Calculated properties

According to DFT (r2SCAN), Ca2Si8PoO20 in I422 has a principal component of the electric field gradient at the calcium site of -5.48 ×10²¹ V/m², a η_Q(Ca) of 0.70, a magnitude of the Ca quadrupole coupling constant of 5.41 MHz, a highest ν_NQR(Ca) of 1.10 MHz, a principal component of the electric field gradient at the silicon site of -3.02 ×10²¹ V/m² and a η_Q(Si) of 0.51.

According to DFT (r2SCAN), YTiTaIr2 in I-4m2 has an avg. Im ε_inter for λ from 800 to 2500 nm of 25.

At the DFT (r2SCAN) level, Ta2WMo6 in C2/m shows an unscreened Drude plasma frequency ħω_p of 6.87 eV, a minimum unscreened plasma energy over polarizations of 6.77 eV, a lowest plasmon energy of 10.89 eV, a −ε_1/ε_2 at 633 nm of 0.05, a solar absorptance at zero transmittance of 34 % and a light transmittance τ_v of a 10 nm layer of 15 %.

According to DFT (r2SCAN), FeTa3S6 in P6322 has a μ_0M of 0.23 T and a spin polarization at E_F of 13 %.